First-principles data

* AuPd8(100) slab [I4/mmm, tetragonal], 16.5 Å thick film: HSE06 density of states within about 0.2 eV of the Fermi level 1.179 states/eV per atom
* PdSrSb [P63/mmc, hexagonal], point defect Sn_Sb, site fraction 1/8: r2SCAN density of states within about 0.4 eV of the Fermi level 0.628 states/eV per atom